Si in Fd-3m, ordered alloy with In substituting for 1 of 16 Si atoms, cell formula Si<sub>15</sub>In, SG F-43m, charge 0, shear plane (111), shear direction [11-2], other σ<sub>ij</sub> = 0 by HSE06 on r2SCAN geometries (remark: on a coarse k-mesh that may miss the band edges) -> energy gap E<sub>g</sub> at the strain where the r2SCAN stress is largest (top of the filled states to bottom of the empty states, vanishing if the solute adds free electrons or holes) 0.00 eV
gas-phase reaction AlMe2F → AlMeF + Me by a collision-limit estimate on ωB97M-V//PBE0-D3(BJ) (remark: not checked against measurements) -> upper limit of log10 k∞ (k∞ in s⁻¹) at 200 °C -21.8, upper limit of log10 k∞ (k∞ in s⁻¹) at 300 °C -14.9, upper limit of log10 k∞ (k∞ in s⁻¹) at 400 °C -10.1
polar orthorhombic (Pca21) HfO2 with Ti on 12.5% of the cation sites, (111) film at 0% biaxial strain, one quasi-random Hf28Ti4O64 cell by DFT (PBEsol) (remark: not checked against measurements) -> calculated band gap (counting any defect levels) 2.93 eV
a-InGaZnO<sub>4</sub> at a low density of 5.53 g/cm³, O atom (bonded to 2 In and 1 Zn; 3.09 Å from the defect) at an O vacancy (charge +2; the missing O was bonded to 3 In and 1 Zn; nearest metals In at 2.2 Å, In at 2.4 Å, In at 2.8 Å, In at 3.3 Å and Zn at 3.5 Å) by DFT (r2SCAN) (remark: such values missed their lab check; a learned potential made the glass; includes a lasting rearrangement of the glass) -> C_Q(¹⁷O) 5.52 MHz, asymmetry parameter of the nuclear quadrupole interaction 0.67
interstitially incorporated Ag in amorphous Ta<sub>4</sub>N<sub>5</sub>, initial guess: largest voids, structure relaxed, mean across sites by DFT (r2SCAN) (remark: not checked against measurements; a learned potential made the glass; the glass settled further at some sites) -> insertion energy relative to bulk Ag 1.29 eV
gold cluster containing 4 atoms, supported on ruthenium(0001), most favorable adsorption geometry found, cluster unreacted with the surface by r2SCAN+rVV10 (remark: this method missed its lab check; a larger cell may hold a lower, longer shape; the program warned about an electronic state) -> binding energy per atom relative to isolated adatoms (positive = bound) 0.12 eV, energy to remove one atom from the cluster as an isolated adatom 0.14 eV, formation energy per metal atom (reference: bulk metal) -0.06 eV, E<sub>b</sub> = (E<sub>slab</sub> + n E<sub>atom</sub> − E<sub>cluster</sub>/slab)/n 3.87 eV, E<sub>frag</sub> (2 + 2 atoms, fragments adsorbed) 0.27 eV
low-cristobalite SiO<sub>2</sub>(101) with 4.9 single silanol groups per square nanometre, reaction O-GaEt2* + NH3 → O-GaEt(NH2)* + C2H6 (co-reactant's ligand exchange; following O-H* + GaEt3 → O-GaEt2* + C2H6; the grafted Ga is bonded to one O and one OH of the surface), lateral cell area of 1.63 nm² by transition-state theory on HSE06-D3(BJ)//r2SCAN+rVV10 (remark: r2SCAN+rVV10 missed its lab check on barriers) -> log10 k (s⁻¹) for barrier crossing from the adsorbed state, 400 °C 3.2
polar orthorhombic (Pca21) HfO2 with Sc on 12.5% of the cation sites and compensating vacancies on 3.12% of the O sites, (001) film at -2% biaxial strain, one quasi-random Hf28Sc4O62 cell by r2SCAN+rVV10 (remark: not checked against measurements) -> calculated band gap (counting any defect levels) 4.26 eV
reaction NiCp(NO)* + H* → Ni(NO)* + CpH* on Ni-terminated δ-Ni2Si(100) (axes b < a < c) by rev-vdW-DF2 (remark: the saddle is only one stage's, and another may be higher; DFT didn't follow the whole path) -> d(Ni–C) at the transition state for the bond being cleaved 2.02 Å, TS C···H distance (bond formation) 1.46 Å, magnitude of the TS imaginary frequency with the slab atoms held fixed 771 cm-1, transition-state net Bader charge of the adsorbate -0.55 e, zero-point vibrational energy correction to the forward reaction barrier -0.01 eV
OSG (SiCOH) with two methyl groups per three Si atoms (modeled as Si<sub>27</sub>C<sub>18</sub>O<sub>45</sub>H<sub>54</sub>), one CO2 molecule, at the bottleneck in one periodic cell, closest contact 2.41 Å between O of the gas and H of the glass, opening centred 1.94 Å from the nearest atom of the undisturbed structure by r2SCAN on r2SCAN+rVV10 geometries (remark: not checked against measurements; the glass is a bond-switching model; what the saddle joins is unconfirmed; the top is approximate, as no saddle converged) -> E<sub>TS</sub> − E<sub>gas</sub> for permeation (TS: highest point of the easiest path through the glass, gas: free-gas reference state) 0.06 eV, percolation barrier for diffusion through the glass, measured from the deepest site 0.14 eV
elementary step HF* → F* + H* on O/Rh(111) (O precoverage 11.9 nm⁻²), lateral cell area: 1.01 nm² by RPBE//rev-vdW-DF2 (remark: not checked against measurements) -> Δ<sub>r</sub>E for separately adsorbed species 0.85 eV
gaseous GaMe(OiPr), name: isopropoxo(methyl)gallium by binary-encounter-Bethe (BEB) theory on Hartree-Fock orbitals with an ωB97M-V threshold (remark: not checked against measurements) -> total ionization cross section at an incident electron energy of 50 eV 14.3 Å², total ionization cross section at an incident electron energy of 70 eV 15.3 Å², total ionization cross section at an incident electron energy of 100 eV 15.1 Å², total ionization cross section at an incident electron energy of 200 eV 12.3 Å², total ionization cross section at an incident electron energy of 500 eV 7.45 Å², total ionization cross section at an incident electron energy of 1000 eV 4.61 Å²
the reaction MoOCl4* + Si* → MoOCl3* + SiCl* on Mo(321) by harmonic transition-state theory on r2SCAN+rVV10//rev-vdW-DF2 (remark: the same calculation in rev-vdW-DF2 missed its lab check on barriers; close to its periodic image, so may depend on the cell's size; only an estimate, as no saddle converged; further bonds break past the saddle) -> log10 of the forward reaction rate per site in s⁻¹ at unit coverages and 200 °C 9.2, log10 of the forward reaction rate per site in s⁻¹ at unit coverages and 300 °C 9.8, log10 of the forward reaction rate per site in s⁻¹ at unit coverages and 400 °C 10.2, 300 °C reverse rate constant per site at unit coverages, log10(k/s⁻¹) 6.8
gas-phase dissociation W(tBu)F5 → WF5 + tBu by PBE0-D3(BJ)//ωB97X-D3(BJ) (remark: not checked against measurements) -> bond dissociation energy at 0 K 1.65 eV
B-doped wurtzite AlN with B on 8.33% of cation sites, unstressed, disorder represented by a single Al<sub>44</sub>B<sub>4</sub>N<sub>48</sub> quasirandom cell by DFT (r2SCAN) (remark: not checked against measurements) -> a lattice parameter 3.065 Å, c 4.913 Å
F on O's site in amorphous In-Ga-Zn oxide (In:Ga:Zn = 2:2:1), at an O site originally bonded to Ga at 1.93 Å, In at 2.09 Å, Zn at 2.15 Å, In at 2.15 Å, Fermi level at the conduction band minimum, against ½F2 and ½O2 by hybrid DFT (HSE06) (remark: a learned potential made the glass; not checked against measurements; one site in one model) -> defect formation energy E^f[X^q] for q = +1 -0.95 eV